Calculated properties

With PET-MAD-S 1.6 (machine-learned potential), we obtain for B2NP [No. 160] (ε_biax = +1% in the (0001) plane) (remark: without LO-TO splitting) a top zone-centre optical mode of 1008 cm^-1.
Calculations on Cs2AgSbCl6 [P4/mmm] (P4/mmm order with 33% unlike pairs) with PBEsol+D3 (remark: doubtful: it includes the strain energy of another functional's geometry) yield a total energy with respect to the Fm-3m-ordered phase of 63.05 meV per atom.